Computed values

## (101) face of α-cristobalite (SiO<sub>2</sub>) bearing 4.9 single silanols (≡Si–OH) per square nanometre, reaction O-H* + SiH2(NHtBu)2 → O-SiH(NHtBu)2* + H2 (first ligand exchange), slab area 1.63 nm² per cell
transition-state theory on rev-vdW-DF2//r2SCAN+rVV10 results
remark: r2SCAN+rVV10 missed its lab check on barriers
log10 of the first-order rate constant in s⁻¹ for barrier crossing from the adsorbed state at 100 °C: -6.1
log10 of the first-order rate constant in s⁻¹ for barrier crossing from the adsorbed state at 200 °C: -2.1
log10 of the first-order rate constant in s⁻¹ for barrier crossing from the adsorbed state at 300 °C: 0.5
log10 of the first-order rate constant in s⁻¹ for barrier crossing from the adsorbed state at 400 °C: 2.3

## Li<sub>2</sub>IrGa in F-43m, geometry optimized at the r²SCAN level
LAK + Boltzmann transport with a constant mean free path results
remark: not checked against measurements
transverse orbital magnetoresistance Δρ/ρ at Bλ = 100 T nm (averaged over three axes): 0.55 %
transverse orbital magnetoresistance Δρ/ρ at Bλ = 1000 T nm (averaged over three axes): 20 %
longitudinal orbital MR (three-axis average, field × mean free path = 100 T nm): 0.23 %
longitudinal orbital MR (three-axis average, field × mean free path = 1000 T nm): 5.3 %

## body-centered cubic Mo, substitutional Ga paired with a vacancy, lowest-energy structure on the migration pathway
r²SCAN results
remark: the same calculation in PBEsol missed its lab check
lowest eigenvalue of the elastic dipole tensor (positive for lattice expansion): -12.6 eV
middle principal value of the elastic dipole tensor P<sub>ij</sub> (positive = expands the crystal): -11.1 eV
largest principal value of the elastic dipole tensor (positive for lattice expansion): -11.1 eV

## C54-TiSi<sub>2</sub>, Ag atom occupying a Ti lattice site paired with a vacancy on the Ti sublattice, lowest-energy structure on the migration pathway
PBEsol results
remark: a rival form or path lies close; not checked against measurements
lowest eigenvalue of the elastic dipole tensor (positive for lattice expansion): -5.4 eV
middle principal value of the elastic dipole tensor P<sub>ij</sub> (positive = expands the crystal): 1.2 eV
largest principal value of the elastic dipole tensor (positive for lattice expansion): 4.0 eV

## gas-phase dissociative ionization e⁻ + Fe(CO)3(SMe2) → Fe(CO)3⁺ + Me2S + 2 e⁻
B2GP-PLYP-D3(BJ)//ωB97X-D3(BJ) results
remark: not checked against measurements; a ground state's spin is unsure; spin-contaminated
E<sub>th</sub> (thermochemical, 0 K): 8.34 eV

## the gas-phase reaction Ru(thd)3 → Ru(thd)2 + thd, thd: 2,2,6,6-tetramethyl-3,5-heptanedionato
a collision-limit estimate on ωB97M-V//PBE0-D3(BJ) results
remark: not checked against measurements
log₁₀ of the upper-bound high-pressure-limit rate coefficient in s⁻¹ at 200 °C: -15.7
log₁₀ of the upper-bound high-pressure-limit rate coefficient in s⁻¹ at 300 °C: -9.0
log₁₀ of the upper-bound high-pressure-limit rate coefficient in s⁻¹ at 400 °C: -4.3

## cubic Y2O3 in Ia-3, interstitial H, charge 0, spin 1/2, about C3 symmetry, nucleus: Y with 6 O at 2.27 to 2.29 Å, 4.38 Å from the atom with the most spin, mean of 3 alike
r2SCAN on HSE06 geometries results
remark: this charge is never the stable one; the isotropic part lacks core polarization
⁸⁹Y isotropic hyperfine coupling constant: -3.45 MHz
⁸⁹Y uniaxial hyperfine constant (A∥ − a<sub>iso</sub>)/2: -0.51 MHz

## W-for-Ga substitution with extra H near the interface of a-SiO<sub>2</sub> capping a-InGaZnO<sub>4</sub> (model 2), 6.8 Å deep in a-InGaZnO<sub>4</sub>, measured from interface 1
r²SCAN results
remark: one site in one model; includes a wider rearrangement of the stack; an unsure charge correction; not checked against measurements
energy change on passivation, atoms exchanged with H<sub>2</sub> molecules, Fermi level at midgap of amorphous InGaZnO<sub>4</sub> (negative if exothermic): -1.99 eV

## CH3NH2 adsorbed on Si-terminated tetragonal MoSi2(112)
detailed balance with unit sticking on rev-vdW-DF2 results
remark: this method missed its lab check on binding energies
base-10 logarithm of the desorption rate constant in s⁻¹ at 200 °C: 4.3
base-10 logarithm of the desorption rate constant in s⁻¹ at 300 °C: 6.3
base-10 logarithm of the desorption rate constant in s⁻¹ at 400 °C: 7.8

## non-crystalline HfO<sub>2</sub> with 6.7 surface OH groups per square nanometer, tetrakis(ethylmethylamido)hafnium adsorbed on a full inhibitor layer of butanethiol (bound by BuSH + OH* → C4H9S* + H2O; 3.3 per nm²), 1.19 nm² periodic slab, gas held at 10 Pa
transition-state theory on ωB97M-V//r2SCAN+rVV10 results
remark: not checked against measurements; one patch of a glass that a learned potential made; with estimated vibrations
lg θ<sub>eq</sub> for molecular adsorption at 250 °C, with no reactions considered: -8.0

## amorphous InGaO_x (In/Ga = 1/1), In atom (bonded to 6 O; 2.50 Å from the defect) at interstitial H (charge -1; as a hydroxyl; nearest metals In at 2.4 Å, In at 2.5 Å, Ga at 2.8 Å, In at 2.9 Å and In at 3.0 Å)
r²SCAN results
remark: not checked against measurements; a learned potential made the glass; it may ionize in a larger cell; metals trap two of the electrons, and in HSE06 such forms are almost never as stable as charge +1; includes a lasting rearrangement of the glass; without the cell's charged background, about 0.2 eV higher per unit of positive charge; with the core hole its sign may differ
initial-state chemical shift of the In 1s binding energy from its mean in the defect-free film: 0.07 eV
In 1s binding energy shift in the initial-state approximation, relative to the same atom without the defect: -0.12 eV

## bare ruthenium(0001), reaction C6H6N* + H2O → aniline + OH* at a full inhibitor layer of aniline (bound by aniline → C6H6N* + ½ H2; 1.9 per nm²), simulation cell cross-section 1.57 nm²
optB88-vdW//r2SCAN+rVV10 results
remark: r2SCAN+rVV10 missed its lab check on layers' densities and losses
activation energy from the adsorbed state: 0.06 eV
TS energy relative to separated reactants: -0.76 eV
ΔE<sub>r</sub> for forming the adsorbed products from the non-interacting reactants: -0.87 eV
reaction energy from the separated reactants to the separated products: 1.59 eV
net reaction energy with reactants and products at infinite separation and the surface annealed: 1.50 eV
desorption energy of the gaseous by-product: 2.46 eV

## HfZrO4 in Cmmm, Y on Zr's site
r²SCAN results
N<sub>unpaired</sub> (q = 0): 1
N<sub>unpaired</sub> (q = -1): 0.0

## wurtzite ZnO, Ag atom occupying a Zn lattice site, total spin moment of 1 μB in the 0 charge state and 0 μB in the -1 charge state
r²SCAN results
remark: such barriers missed their lab check, and real ones can be far lower
classical electron capture barrier at charge 0 from the configuration coordinate diagram: 0.01 eV

## the reaction Ta(C2H4)F4* → TaF4* + C2H4* on Al-terminated Al3Ta(110)
rev-vdW-DF2 results
length of the breaking Ta-C bond in the transition state: 2.59 Å
magnitude of the imaginary frequency at the transition state in the rigid-slab approximation: 109 cm⁻¹
net adsorbate charge at the transition state from Bader analysis: -1.92 e
zero-point vibrational energy correction to the forward reaction barrier: -0.01 eV

## a (101) superlattice of rutile TiO2 and GeO2, 1 and 1 cation planes in turn, stress-free
HSE06 on r2SCAN+rVV10 geometries results
remark: not checked against measurements
E − [0.5 E(rutile TiO<sub>2</sub>) + 0.5 E(rutile GeO<sub>2</sub>)]: 117.2 meV per formula unit